Computed values

Compound & Method & Remark & Result \\
\hline
amorphous Si–Sr–B–O (16 at.% Si, 16 at.% Sr, 8 at.% B and 60 at.% O) & r²SCAN+rVV10 & a learned potential made the glass & mass density ρm 3.350 g/cm³; Young's modulus (Y) 57.547 GPa; mean cation coordination number 4.933; bond length averaged over all bonds 2.123 Å; formation energy per atom -3.074 eV per atom \\
amorphous PSeS (atomic ratio P:Se:S = 10:77:13) & r²SCAN+rVV10 & a learned potential made the glass & isochoric specific heat capacity from harmonic phonons at 500 K 0.356 kJ/(kg K); isochoric specific heat capacity from harmonic phonons at 600 K 0.359 kJ/(kg K) \\